Formula & Space group & System & Functional & Remark & Result & experiment \\
\hline
wurtzite HgTe & - & - & r2SCAN+rVV10 & - & principal EFG component V$_{zz}$ at the Hg site 0.28 ×10²¹ V/m²; (V$_{xx}$ − V$_{yy}$)/V$_{zz}$ at the Hg site 0.00; magnitude of C$_{Q}$(Hg) 2.62 MHz; highest-frequency Hg NQR line 1.31 MHz & - \\
rock-salt PbTe & Fm-3m & - & HSE06+SOC & - & hole eff. mass 0.065 m0; effective DOS N$_{v}$ (T = 300 K) 2.2e+18 per cm³ & hole mass = 0.2 m_e (halite, 300 K) \\
AuFrSn$_{2}$ & Cmcm & - & DFT-r2SCAN & - & principal EFG component V$_{zz}$ at the Au site 23.1 ×10²¹ V/m²; (V$_{xx}$ − V$_{yy}$)/V$_{zz}$ at the Au site 0.25; magnitude of C$_{Q}$(Au) 306 MHz; highest-frequency Au NQR line 155 MHz & - \\
CaZr4O9 & C2/m & holes & HSE06+SOC & - & maximum S²σ/τ at 300 K for abs(S) ≥ 100 μV/K 2.1 ×10¹⁰ W/(m K² s) & - \\
Fr$_{2}$O$_{12}$W$_{3}$Zr & C2 & Nb$_{\mathrm{W}}$, site 2b at 0 0.48 0.5, in the growth that favours it most & r2SCAN with HSE06 band edges & - & defect formation energy at the valence band maximum (q = -1) 2.84 eV & - \\
Ce$_{2}$RbSe$_{6}$ & Immm & - & r2SCAN+rVV10 & - & DOS(E$_{F}$) 0.70 per eV per atom & - \\
AgAuNb2S4 & P-3m1 & - & DFT-r2SCAN & - & principal EFG component V$_{zz}$ at the Au site -40.7 ×10²¹ V/m²; (V$_{xx}$ − V$_{yy}$)/V$_{zz}$ at the Au site 0.00; magnitude of C$_{Q}$(Au) 539 MHz; highest-frequency Au NQR line 269 MHz & - \\
Hg$_{4}$MgS$_{5}$ & I$\bar{4}$m2 & positive charge carriers (holes) & HSE06+SOC & - & maximum S²σ/τ at 300 K 9.0 ×10¹⁰ W/(m K² s); maximum S²σ/τ at 600 K 20 ×10¹⁰ W/(m K² s); maximum S²σ/τ at 900 K 35 ×10¹⁰ W/(m K² s) & - \\
K2RuF8 & C2/m & - & DFT-r2SCAN & - & net magnetic moment μ 0.0 μB/atom & - \\
Ni4IrPt4 & I4/mmm & - & r2SCAN+SOC & - & magnetic anisotropy energy density 8.35 MJ/m³; magnetocrystalline anisotropy energy 1.3 meV per magnetic atom; magnetocrystalline anisotropy field μ₀H_A 34 T; magnetic hardness parameter κ 5.27; upper limit of the energy product 75 kJ/m³ & - \\
VP2S6 & P1 & - & r2SCAN+rVV10 & - & root-mean-square displacement of vanadium atoms along a at 298 K 0.092 Å; rms displacement of V along the b axis at 298 K 0.086 Å; rms thermal displacement of V atoms parallel to c at 298 K 0.110 Å; root-mean-square displacement of phosphorus atoms along a at 298 K 0.087 Å; rms displacement of P along the b axis at 298 K 0.088 Å; rms thermal displacement of P atoms parallel to c at 298 K 0.100 Å & - \\
CuLa$_{2}$MnSe$_{5}$ & Cmc2$_{1}$ & neutral V$_{\mathrm{Cu}}$, Cu-rich & DFT-r2SCAN & ends as Mn on Cu's site beside a vacancy of Mn & Δμ$_{tot}$ -1.5 μ_B & - \\
Co4Ga3Sn & R-3m & - & r2SCAN+SOC & - & magnetic anisotropy energy density -0.025 MJ/m³; magnetocrystalline anisotropy energy -0.0039 meV per magnetic atom & - \\
Fe2Pt9Au & P4/mmm & - & r2SCAN+SOC & - & magnetic anisotropy energy density -0.71 MJ/m³; magnetocrystalline anisotropy energy -0.40 meV per magnetic atom & - \\
CdCu$_{2}$S$_{2}$Se$_{2}$Si & Fmm2 & positive charge carriers (holes) & HSE06+SOC & - & maximum S²σ/τ at 300 K 29 ×10¹⁰ W/(m K² s); maximum S²σ/τ at 600 K 69 ×10¹⁰ W/(m K² s); maximum S²σ/τ at 900 K 93 ×10¹⁰ W/(m K² s) & - \\
Ir$_{2}$Pd$_{3}$ & R$\bar{3}$m & - & DFT-r2SCAN & - & principal EFG component V$_{zz}$ at the Ir site 4.84 ×10²¹ V/m²; (V$_{xx}$ − V$_{yy}$)/V$_{zz}$ at the Ir site 0.00; magnitude of C$_{Q}$(Ir) 95.4 MHz; highest-frequency Ir NQR line 47.7 MHz & - \\